compound, space group, functional, result
ordered BeSnAs₁.₅P₀.₅, #5, Boltzmann equation in r²SCAN+rVV10, "share of the lattice thermal conductivity that is tunnelling between modes at 300 K by the Boltzmann equation in r2SCAN 0.12 %; ratio of the best direction's lattice thermal conductivity to the worst's at 300 K by the Boltzmann equation in r2SCAN 1.06; lattice thermal conductivity in its worst direction at 300 K by the Boltzmann equation in r2SCAN 24.06 W/(m K); mean width of the phonons, as a share of their frequency, at 300 K by the Boltzmann equation in r2SCAN 0.40 %; mean lattice thermal conductivity at 300 K by the Boltzmann equation in r2SCAN 25.01 W/(m K)"
Ba₃Zn₂P₄, #12, Boltzmann equation in r²SCAN, "share of the lattice thermal conductivity that is tunnelling between modes at 300 K by the Boltzmann equation in r2SCAN 5.41 %; mean width of the phonons, as a share of their frequency, at 300 K by the Boltzmann equation in r2SCAN 2.89 %"
CdBeSe₂, #33, Boltzmann equation in r²SCAN+rVV10, "share of the lattice thermal conductivity that is tunnelling between modes at 300 K by the Boltzmann equation in r2SCAN 1.80 %; ratio of the best direction's lattice thermal conductivity to the worst's at 300 K by the Boltzmann equation in r2SCAN 1.19; lattice thermal conductivity in its worst direction at 300 K by the Boltzmann equation in r2SCAN 6.00 W/(m K); mean width of the phonons, as a share of their frequency, at 300 K by the Boltzmann equation in r2SCAN 0.90 %; mean lattice thermal conductivity at 300 K by the Boltzmann equation in r2SCAN 6.55 W/(m K)"
CaMgS₂, #166, Boltzmann equation in r²SCAN+rVV10, "share of the lattice thermal conductivity that is tunnelling between modes at 300 K by the Boltzmann equation in r2SCAN 2.28 %; ratio of the best direction's lattice thermal conductivity to the worst's at 300 K by the Boltzmann equation in r2SCAN 1.17; lattice thermal conductivity in its worst direction at 300 K by the Boltzmann equation in r2SCAN 10.32 W/(m K); mean width of the phonons, as a share of their frequency, at 300 K by the Boltzmann equation in r2SCAN 1.19 %; mean lattice thermal conductivity at 300 K by the Boltzmann equation in r2SCAN 10.89 W/(m K)"